DFT results

| formula | system | functional | remark | result |
|---|---|---|---|---|
| amorphous indium gallium oxide with an atomic In:Ga ratio of 1:1 | Ga atom (neighbours O at 1.86, 1.89 and 1.91 Å; nearest metal Ga at 3.13 Å; 1.99 Å from the defect) with the most spin in its sphere at an O vacancy (charge +1; the missing O was bonded to 3 Ga; nearest metals Ga at 2.0 Å, Ga at 2.0 Å, Ga at 2.4 Å, In at 3.4 Å and Ga at 3.7 Å) | r²SCAN | not checked against measurements; a learned potential made the glass; it may ionize in a larger cell; this method's Ga and In couplings were 30 to 70% too small in two measured radicals; the isotropic part lacks core polarization; this form is never the stable one in HSE06 | ⁶⁹Ga isotropic hyperfine coupling constant 3431 MHz; principal value of A(⁶⁹Ga) with the smallest magnitude 3359 MHz; intermediate-magnitude principal value of the ⁶⁹Ga hyperfine tensor 3360 MHz; ⁶⁹Ga hyperfine principal value (largest in magnitude) 3572 MHz |
| gas-phase reaction MoOF4 + SiH3NHSiH3 → MoO(N(SiH3)2)F3 + HF | second reactant: a molecular model of an imide bridge; surface modeled: silicon nitride | transition-state theory with Eckart tunneling on PBE0-D3(BJ)//ωB97X-D3(BJ) (ωB97X-V for some structures) | not checked against measurements | log10(k_∞/cm³ molecule⁻¹ s⁻¹) at 100 °C -21.5; log10(k_∞/cm³ molecule⁻¹ s⁻¹) at 200 °C -20.2; log10(k_∞/cm³ molecule⁻¹ s⁻¹) at 300 °C -19.3; log10(k_∞/cm³ molecule⁻¹ s⁻¹) at 400 °C -18.7 |